DFT results

formula  space group  case  functional  remark  result
hexagonal La2O3  P-3m1  interstitial Mo  G₀W₀@r2SCAN + r2SCAN relaxation energies  a lower state may be missing; less sure for a partly filled d or f shell; r2SCAN misplaces the host's 4f levels; a charge may not be stable; the host's gap may be too narrow; not converged with the cell's size; not checked against measurements  (2+/1+) level relative to the valence band maximum 3.16 eV
AlHI(a) → AlI(a) + H(a) on CoAl(110)-Al/Co  -  -  harmonic transition-state theory on rev-vdW-DF2  this method missed its lab check on barriers  log10 of the reverse rate coefficient in s⁻¹ per surface site at 300 °C, for unit coverages of the reacting species 11.6
SiH3SiH adsorbed on Si-terminated PtSi(011) (axes b < a < c)  -  -  RPBE//rev-vdW-DF2  the same calculation in rev-vdW-DF2 missed its lab check  formation energy referenced to gas-phase SiH₄ and H₂ 0.01 eV
zero-bias junction of w-Al₀.₆₇Sc₀.₃₃N(0001) with Al-terminated RuAl(001) on both sides  -  8 cation planes thick, ordered alloy with zigzag chains of the rarer cation, CsCl-type RuAl strained to fit the film, abrupt single-domain model  LDA on r2SCAN+rVV10 geometries  the same calculation in r2SCAN+rVV10 missed its lab check; the electrode is strained by up to 5.5%; includes any change in the interface's bonding  change in electron Schottky barrier height on polarization reversal (P away from minus toward the electrode) -0.08 eV
OSG (SiCOH) with one methyl group per Si atom (modeled as Si₂₂C₂₂O₃₃H₆₆)  -  reaction Si-O + HCl → Si-Cl + H-O of one molecule with one Si-O bond, at one 1.61 Å bond picked as typical, with the attacked Si bonded to 3 O and 1 C, and the leaving O to 2 Si at an angle of 149° to the bond  r2SCAN+rVV10  the glass is a bond-switching model; rough, as the saddle's unstable mode wasn't resolved  ZPE correction to the TS energy (relative to the gas-phase molecule and the empty glass) 0.12 eV
monoclinic (P21/c) ZrO2 with Ge on 6.25% of the cation sites  -  stress-free, one quasi-random Zr30Ge2O64 cell  DFT (r2SCAN)  not checked against measurements  relative energy with respect to the ferroelectric Pca2_1 phase -42.4 meV per formula unit
Si-substituted Pca2₁ ZrO₂, 6.25% of cation sites  -  stress-free, one quasi-random Zr30Si2O64 cell, uniform polarization reversal with the polar and spacer layers swapping roles  HSE06 on r2SCAN+rVV10 geometries  -  theoretical E_gap (at the transition state) 5.49 eV
Ca and Hf co-doped wurtzite Al₀.₆₇Sc₀.₃₃N (2.08% and 2.08% of cation sites, respectively)  -  stress-free, one quasi-random Al30Sc16HfCaN48 cell  DFT (r2SCAN)  the same calculation in r2SCAN+rVV10 missed its lab check  ε∞ (E ⊥ c) 5.03; electronic dielectric constant along [0001] 5.27
non-crystalline SiO₂ with 4.1 surface OH groups per square nanometer  -  reaction [C4H7O2]* + Ru(EtCp)2 → EtCp* + [C4H7O2]Ru(EtCp) (Ru(EtCp)2 = bis(ethylcyclopentadienyl)ruthenium) at a full inhibitor layer of butanoic acid (bound by nPrCOOH + OH* → C4H7O2* + H2O; 3.4 per nm²), 1.45 nm² cell, gas at 10 Pa  transition-state theory on optB88-vdW//r2SCAN+rVV10  not checked against measurements; a higher saddle may lie on the way; from a constrained structure, not a true saddle; one patch of a glass that a learned potential made; the by-product is still bonded; the separated products may be too high; the slab has a lower form; with estimated vibrations  log₁₀ of the net reaction rate per surface site (s⁻¹) at 150 °C, side reactions ignored -37.1; log₁₀ of the net reaction rate per surface site (s⁻¹) at 250 °C, side reactions ignored -30.7; log₁₀ of the net reaction rate per surface site (s⁻¹) at 350 °C, side reactions ignored -26.3
a-In-Ga-O (In:Ga = 1:5) containing an H_i defect  -  mean over samples  HSE06 + transition-state theory with r2SCAN prefactors  a learned potential made the glass; the activation energy is too high, to judge by measurements  base-10 logarithm of the defect diffusivity in cm²/s at 100 °C, Fermi energy at the conduction band edge, with trapping at charge -1 -19.8; base-10 logarithm of the defect diffusivity in cm²/s at 200 °C, Fermi energy at the conduction band edge, with trapping at charge -1 -15.8; base-10 logarithm of the defect diffusivity in cm²/s at 300 °C, Fermi energy at the conduction band edge, with trapping at charge -1 -13.3; base-10 logarithm of the defect diffusivity in cm²/s at 400 °C, Fermi energy at the conduction band edge, with trapping at charge -1 -11.5
Cr-substituted polar orthorhombic HfO₂ with Cr on 6.25% of cation sites and 1.56% of the O sites vacant to compensate it  -  stress-free, one quasi-random Hf30Cr2O63 cell, single domain, axis 1 the long one and 3 along the polarization as counted from fluorite  DFT (PBEsol)  not checked against measurements  e33 -1.38 C/m²; e31 -1.29 C/m²; e32 -1.20 C/m²; e15 -0.22 C/m²; e24 0.57 C/m²
amorphous HfO₂ (6.7 F nm⁻²)  -  reaction Hf(CH3)4* → Hf vacancy + Hf(CH3)4(g) at a top Hf atom (originally bonded to 5 F and 1 O), 1.19 nm² cell  HSE06-D3(BJ)//r2SCAN+rVV10  not checked against measurements; a state may be metastable; one patch of a glass that a learned potential made; the surface is metastable, as it has a lower form  E_des(etch product) 2.85 eV
Y-substituted perovskite SrHfO₃ (1 Y_Hf + 1 H_i per 8 f.u.)  -  lowest arrangement found, stress-free, space group P1  HSE06 on r2SCAN+rVV10 geometries  not checked against measurements  theoretical E_gap 5.63 eV
gas-phase reaction InHBr2 → InBr2 + H  -  -  CCSD(T)//PBE0-D3(BJ)  not checked against measurements  BDE_298 277.1 kJ/mol
V_O near the a-Al₂O₃/a-InGa₃Zn₂O₈ interface  -  4.9 Å into the amorphous InGa3Zn2O8 from interface 1, total charge 0, reaction: the O vacancy + H2 → 2 H on its cations  HSE06 + transition-state theory with a kT/h prefactor  one path at one site in one model; not checked against measurements  base-10 logarithm of the zero-point-corrected forward rate in s⁻¹ at 125 °C 3.0; base-10 logarithm of the zero-point-corrected forward rate in s⁻¹ at 400 °C 7.3; log10 of the ZPE-corrected reverse rate constant in s⁻¹ at 125 °C -0.1; log10 of the ZPE-corrected reverse rate constant in s⁻¹ at 400 °C 5.5
loss of H⁻ from H₃PO₃ on gas-phase electron attachment to leave neutral PO(OH)₂  -  parent molecule: phosphonic acid  CCSD(T)//ωB97X-D3(BJ)  not checked against measurements  0 K thermochemical threshold energy 3.26 eV
the third intermediate in the aqueous cleavage of the Si-O bond of SiF3-OSi(OH)3 (a cluster model of SiO2) by OH⁻ with N(CH3)4⁺  -  3 further explicit waters, etchant at 1 mol/L, its parts already together, associative path; at this point: adduct  B3LYP-D4/C-PCM  -  length of the Si–O bond to the leaving group 2.013 Å
CuAl₂ (copper dialuminide)  I4/mcm  (112) surface plane, outer planes as cut: Al2Cu2/Al/Al/Al2Cu2 at depths of 0.0/0.7/1.4/2.1 Å, axes: 6.0 × 6.0 × 4.9 Å  optB88-vdW//rev-vdW-DF2  not checked against measurements  E_surf (at mid-range chemical potentials) 1.44 J m-2
one Cs atom on free-standing monolayer h-BN with a single N vacancy  -  where it lands from below  r2SCAN+rVV10  this method missed its lab check  h above the central plane of the sheet -2.89 Å
Rh2Si  Pnma  interstitial Si  DFT (r2SCAN)  not checked against measurements  migration volume along a -1.2 Å³; Vineyard prefactor for migration along a 5.9 THz; magnitude of the unstable-mode frequency at the saddle point along the a direction 2.4 THz
InGaZnO₄ (space group R3m) doped with 3.1×10²¹ cm⁻³ Ge on 25% of the Ga sites  -  crystal with Ga and Zn in separate layers, periodic array of neutral dopants, at the undoped r2SCAN lattice, no spin-orbit coupling  LAK on r2SCAN geometries  not checked against measurements  valence-band shift ΔEv relative to the undoped crystal, aligned at the host cores -0.132 eV; VBM spectral weight 98 %; Ge-projected weight of the valence-band edge 0.1 %; change in CBM energy due to doping, with the host atom cores as reference -0.282 eV; spectral weight PKm(k) of the conduction band edge state 97 %; Ge contribution to the conduction band minimum 8.1 %
otherwise H-covered 4H-SiC(000-1) with bilayer steps  -  reaction AlCl3(g) → AlCl2* + Cl* (dissociative adsorption; AlCl2 goes to the C atom and Cl to the Si atom) at an atom of a step's edge and the lower terrace's nearest (bare Si and bare C), 2.62 nm² cell  r2SCAN+rVV10  -  ZPE contribution to the adsorption energy of the precursor state before reaction 0.06 eV
Al-substituted polar orthorhombic HfO₂ with Al on 6.25% of cation sites and 1.56% of the O sites vacant to compensate it  -  (111) film at -1% biaxial strain, one quasi-random Hf30Al2O63 cell, lowest unconstrained path found for polarization reversal in 32 formula units  HSE06 on r2SCAN+rVV10 geometries  the saddle is unconfirmed  theoretical E_gap (at the transition state) 5.96 eV
low-density a-InGaZnO₄ model with ρ = 5.24 g·cm⁻³  -  O atom (bonded to 1 In, 1 Ga and 1 Zn at 1.85 to 2.17 Å), defect-free, quenched sample 8  DFT (r2SCAN)  such values missed their lab check; a learned potential made the glass  ¹⁷O quadrupole coupling C_Q (eQV_zz/h) 4.57 MHz; asymmetry ηQ of the quadrupole coupling tensor 0.40